Calculated properties

| crystal | space group | method | formation enthalpy [eV per atom] |
|---|---|---|---|
| PdRh2PtAg2 | C2/m | r²SCAN+rVV10 | 0.1 |